## YPb₂SbO₆ (space group C2/m, No. 12), +1.5% shear deformation between [001] and [010]
PBEsol results
remark: without LO-TO splitting
highest zone-center phonon: 719 cm⁻¹